Calculated properties

r²SCAN predicts that MgCdO2 in P4/mmm has a single-crystal elastic constant C33 of 249.2 GPa, a single-crystal elastic constant C44 of 79.77 GPa, a Poisson's ratio (Voigt–Reuss–Hill average) of 0.290, a longitudinal wave velocity of the polycrystalline aggregate of 6.534 km/s, a transverse wave speed cT in a polycrystalline solid of 3.551 km/s and a Debye temperature derived from elastic moduli of 520.6 K.
r²SCAN predicts that Ti3Sb (titanium antimonide) in Cmcm has a D_calc of 6.271 g/cm³, a nearest-neighbor distance averaged over all atoms of 2.763 Å, an a-axis length of 5.640 Å, a lattice parameter b of 10.51 Å, a c lattice constant of 4.743 Å and an avg. NN distance at the Sb site (12 neighbors) of 2.931 Å.
GFN1-xTB (tight binding) predicts that ordered W0.5Mo0.5SSe in P-6m2 (remark: doubtful: it relaxed to a cell whose proportions differ from the given one's by over 8%) has a single-crystal elastic constant C13 of 10.38 GPa, a single-crystal elastic constant C33 of 89.71 GPa, a single-crystal elastic constant C44 of 12.07 GPa and a Poisson's ratio (Voigt–Reuss–Hill average) of 0.250.
r²SCAN predicts that zirconium monoboride in Pnma has a volume of 13.6 Å^3/atom.